At the ωB97M-V//ωB97X-D3(BJ) level, gaseous SiF2(OEt) (name: ethoxodifluorosilicon) shows an E(cation//cation) − E(cation//neutral) of -1.58 eV and a negative-ion energy change on relaxing from the neutral's geometry of -0.88 eV.